DFT results

| Crystal | Symmetry | System | Method | Remark | Result |
|---|---|---|---|---|---|
| a-InGaZnO4 at a low density of 5.24 g/cm³ | - | O atom (of a hydroxyl; neighbours Zn at 2.12 Å (which has 4 O), In at 2.25 Å (5 O), In at 2.40 Å (6 O); H at 0.970 Å; 0.97 Å from the defect) at interstitial H (charge +1; as a hydroxyl; nearest metals In at 2.8 Å, Zn at 2.9 Å, In at 3.0 Å, Zn at 3.0 Å and In at 3.1 Å) | r2SCAN with half a core hole | such values missed their lab check; a learned potential made the glass; includes a lasting rearrangement of the glass | E_onset(with defect) − E_onset(without defect) for the same atom's O K-edge absorption 2.08 eV; defect-induced shift of the same atom's O K-edge absorption centroid 1.08 eV |
| the gas-phase dissociation MoF5(SMe)⁺ → MoF4(SMe)⁺ + F | - | - | ωB97M-V//ωB97X-D3(BJ) | not checked against measurements | ΔE_diss(0 K) 2.78 eV |
| bare (110) face of molybdenum | - | isopropanol adsorbed, supercell area of 1.12 nm² | transition-state theory on r2SCAN+rVV10 | - | Arrhenius Ea for molecular desorption at 250 °C 1.12 eV; log10 of the desorption prefactor of the molecularly adsorbed species in s⁻¹ at 250 °C 16.8; base-10 logarithm of the rate constant for desorption of the intact molecule in s⁻¹ at 150 °C 3.5; base-10 logarithm of the rate constant for desorption of the intact molecule in s⁻¹ at 250 °C 6.1; base-10 logarithm of the rate constant for desorption of the intact molecule in s⁻¹ at 350 °C 7.8; base-10 logarithm of the rate constant for desorption of the intact molecule in s⁻¹ at 450 °C 9.0 |
| baddeleyite-type hafnium(IV) oxide | - | chromium substitutional on hafnium, total magnetic moment 2 μB for q = +2 and 1 μB for q = +1 | DD-r2SCAN | the same atoms are lower as another defect; the host itself traps this carrier about as well | trap level Et − Ev (2+/+) 0.82 eV; trap depth Ec − Et (2+/+) 5.76 eV |
| TiN(111) slab capped by a complete O plane in place of the next N plane, with one O–H bond per three capping O atoms | - | surface Ti atom (bonded to 3 O, and to O of the adsorbate; 0.7 Å above the adsorbate-free surface's top heavy atom) beside reacted N2O (split into N2 (with no bond to the surface) and O (on Ti)), adsorbed at a surface density of 1.08 × 10¹⁴ per cm² | r2SCAN on r2SCAN+rVV10 geometries | an idealized termination; other products may be lower | ground-state QTAIM charge of Ti 2.13 e; Bader charge of Ti with the core hole (hole charge included) 1.86 e |
| adsorbate-free Ta (110) facet | - | surface Ta atom (bonded to 10 Ta, and to 2 C and 2 O of the adsorbate; level with the adsorbate-free surface's top heavy atom) beside the adsorbed product of the step Ru(dmbd)(CO)3 → Ru(dmbd)(CO)2* + CO* (dmbd = 2,3-dimethylbutadiene), adsorbed at a surface density of 0.81 × 10¹⁴ per cm² | PBEsol ΔSCF on r2SCAN+rVV10 geometries | its lab check passed, but had no case like this; the product may have lower forms | Ta 4f7/2 XPS peak position on a Fermi-referenced binding-energy scale calibrated with one measured line 22.33 eV; Ta 4f7/2 relative binding energy (substrate line set to zero) 0.77 eV |
| H-covered 4H-SiC(11-20) | - | reaction NH2(g) + H* → NH3(g) (abstraction by a radical) at a surface Si atom, 1.07 nm² cell | r2SCAN+rVV10 | - | zero-point vibrational energy (ZPVE) correction to the adsorption energy of the reactant before it reacts 0.06 eV; ZPE contribution to the overall reaction energy, with reactants and products both at infinite separation 0.17 eV |
| (benzene)(1,3-cyclohexadiene)ruthenium adsorbed on W(110), with half a layer of O in threefold hollows (2×1) | - | non-dissociative adsorption, θ = 0.88 nm⁻² | rev-vdW-DF2 | not checked against measurements; at best metastable, as a reacted form is lower in r2SCAN+rVV10 | adsorption energy (negative if bound) -0.74 eV |
| quartz (silicon(IV) oxide) | P3_221, no. 154 | zinc substitutional on silicon, total magnetic moment 1 μB for q = -1 and 0 μB for q = -2 | HISS | this method missed its lab check | trap level Et − Ev (−/2−) 3.85 eV; trap depth Ec − Et (−/2−) 5.12 eV |
| P42/nmc-phase Hf0.5Zr0.5O2 whose cation sites are 12.5% Nd and whose O sites are 3.12% vacant, the vacancies compensating the dopant | - | σ = 0, single SQS configuration, Hf14Zr14Nd4O62 | DFT-PBEsol | the same calculation in r2SCAN+rVV10 missed its lab check | energy relative to the polar orthorhombic Pca2_1 phase -19.4 meV per formula unit |
| perovskite-type SrTiO3 | - | (110) film at +0.5% biaxial strain, space group Cc, pseudocubic axes a ≤ b | DFT (LDA) | not checked against measurements; its symmetry isn't settled | a-axis lattice constant 3.854 angstrom; b-axis lattice constant 3.854 angstrom; cell parameter along the c axis 3.873 angstrom; V/f.u. 57.53 Å^3; mean octahedron–anion–octahedron bond angle 170.8 degrees; maximum absolute deviation of the lattice angles α, β, γ from 90° 0.6 degrees |
| zinc monoselenide | F-43m, no. 216 | coherent twin interface on the (111) plane, rotational twin, free-hole concentration 2×10²⁰ cm⁻³ | HSE06 on r2SCAN geometries | not checked against measurements; the cell has little or no gap | planar fault energy 6.1 mJ/m² |
| cyclic fragment cyclo[C(CH)CHCHCHCH] on the Si-terminated PtSi(011) slab (cell axes b < a < c) | - | - | r2SCAN+rVV10//rev-vdW-DF2 | the same calculation in rev-vdW-DF2 missed its lab check | formation energy referenced to gas-phase CH4 and H2 6.91 eV |
| otherwise H-terminated Si(001)-2×1 | - | band of the umbrella of CH3 bonded to Ge (one mode per cell) at the reacting site after the step SiH3CH3(g) → SiH3* + CH3* (at the two atoms of one dimer (bare Ge and bare Ge)), simulation cell of 2.4 nm² | DFT-PBEsol | the product may have lower forms | harmonic vibrational frequency 1178 cm^-1 |
| gas-phase reaction HF + Si(OH)3(Si(OH)3) → SiH(OH)3 + SiF(OH)3 | - | second reactant: a molecular model of an oxygen vacancy, which is an Si-Si bond; surface modeled: silica | transition-state theory with Eckart tunneling on PBE0-D3(BJ)//ωB97X-D3(BJ) | not checked against measurements | log10 k at 100 °C (high-pressure limit, k in cm³ molecule⁻¹ s⁻¹) -27.3; log10 k at 200 °C (high-pressure limit, k in cm³ molecule⁻¹ s⁻¹) -24.4; log10 k at 300 °C (high-pressure limit, k in cm³ molecule⁻¹ s⁻¹) -22.5; log10 k at 400 °C (high-pressure limit, k in cm³ molecule⁻¹ s⁻¹) -21.2 |
| vacant O site near the interface of the Hf0.5Zr0.5O2/SiO2 stack on the (001) face of Si | - | 2.3 Å into the amorphous SiO2 from interface 3, the second interface of SiO2 with Hf0.5Zr0.5O2, at a site bonded to 2 Si | DFT-HSE06 | one site in one model; a metastable level; includes a wider rearrangement of the stack; not converged with the cell's size; this method missed its lab check | +2/+1 CTL with respect to the VBM of Si 1.02 eV; EC − Et (+2/+1, Si) 0.11 eV; defect level (+2/+1) above EV of a-Hf0.5Zr0.5O2 4.31 eV; (+2/+1) charge transition level below the CBM of amorphous Hf0.5Zr0.5O2 1.00 eV; defect level (+2/+1) above EV of a-SiO2 4.84 eV; (+2/+1) charge transition level below the CBM of amorphous SiO2 2.63 eV |
| Cd-doped GaAs (F-43m, 3.4×10²⁰ cm⁻³, 1.56% of Ga sites substituted) | - | neutral dopants in a periodic supercell, undoped r2SCAN lattice parameters, without SOC | TASK on r2SCAN geometries | not checked against measurements | dopant scattering strength for holes 0.20 eV from the band edge at scattering vector 0.48 Å⁻¹, as rms matrix element times cell volume 61 eV Å³ |
| carbon | Fd-3m, no. 227 | interstitial iron | DFT-r2SCAN | a lower state may be missing | number of unpaired electrons in the +2 charge state 0.0; number of unpaired electrons in the +1 charge state 1; number of unpaired electrons in the 0 charge state 2; number of unpaired electrons in the -1 charge state 1; number of unpaired electrons in the -2 charge state 0.0; local magnetic moment on the Fe atom in charge state +1, within its PAW sphere 0.68 μB |
| β-trisilicon tetranitride | - | hydrogen substitutional on nitrogen, isotropic average, defects of charge +2 at the N(2c) site on the C3 axis, excluding scattering by free carriers | r2SCAN + T-matrix and Boltzmann transport | this method missed its lab check on dopants that give free carriers; the defect's scattering is probably a little low; this method makes the pure crystal's conductivity far too high; rough, as a distortion around the defect is nearly unstable | lattice thermal conductivity at room temperature for a defect concentration of 1 × 10¹⁷ cm⁻³ 204 W m-1 K-1; lattice thermal conductivity at room temperature for a defect concentration of 1 × 10¹⁸ cm⁻³ 201 W m-1 K-1; κph (T = 300 K, n_def = 1 × 10¹⁹ cm⁻³) 175 W m-1 K-1; κph (T = 300 K, N_def = 1 × 10²⁰ cm⁻³) 100 W m-1 K-1; κ_lat(300 K) at a defect concentration of 1×10²¹ cm⁻³ 40.7 W m-1 K-1 |
| polar orthorhombic (Pca21) HfO2 with Ti on 6.25% of the cation sites | - | (001) film at -3% biaxial strain, one quasi-random Hf30Ti2O64 cell, uniform polarization reversal with the polar and spacer layers swapping roles | DFT-r2SCAN | not checked against measurements | energy barrier to polarisation reversal, ΔEb 94.6 meV per formula unit; energy of the switched state relative to the initial state, with the dopant sites unchanged 0.0 meV per formula unit; ferroelectric polarization Ps along c, half of the total reversal 2P_s 63.2 μC/cm² |
| aluminium nitride | P6_3mc, no. 186 | substitutional B solute on the Al site at the (0001) growth fault (I1), charge state 0 | DFT-r2SCAN | not checked against measurements | segregation energy at the site closest to the fault plane (negative = bound) 0.068 eV; E_seg at the most stable site near the fault, negative for binding -0.003 eV; Δγ per 1% of sites (dilute random solution estimate) -0.9 mJ/m² |
| wurtzite gallium mononitride | P6_3mc, no. 186 | tungsten substitutional on gallium, charge +3, defect conc. 1E20 cm-3, w/o free-carrier scattering | r2SCAN + T-matrix and Boltzmann transport | this method missed its lab check on dopants that give free carriers; the defect's scattering is probably a little low | mean defect-induced phonon scattering rate at 1 THz 0.19 ns⁻¹; mean defect-induced phonon scattering rate at 1.5 THz 1.1 ns⁻¹; mean defect-induced phonon scattering rate at 2 THz 4.0 ns⁻¹; mean defect-induced phonon scattering rate at 3 THz 38 ns⁻¹; mean defect-induced phonon scattering rate at 4 THz 100 ns⁻¹; mean defect-induced phonon scattering rate at 6 THz 100 ns⁻¹ |
| reaction SnF4(g) → SnF3(g) + F(g) | - | - | r2SCAN-D4//ωB97X-D3(BJ) | not checked against measurements | bond strength (BDE, 0 K) 4.46 eV |
| gaseous Mg(NH2)(NEtMe) | - | name: amido(ethylmethylamido)magnesium | binary-encounter-Bethe (BEB) theory on Hartree-Fock orbitals with an ωB97M-V threshold | not checked against measurements | σ_max (total electron-impact ionization) 16.1 Å²; electron energy at the peak of the ionisation cross section 72 eV |